Formula, Space group, Method, Result
Tl2Sr2O5, Cmc21, r²SCAN, density 7.80 g/cm3; energy above the convex hull of competing phases -8 meV/atom; cohesive energy 4.25 eV/atom
cubic Sc₂ReRu, Fm3̄m, r²SCAN, density 9.38 g/cm3; energy above the convex hull of competing phases 387 meV/atom; cohesive energy 5.58 eV/atom; DOS(EF) 1.14 per eV per atom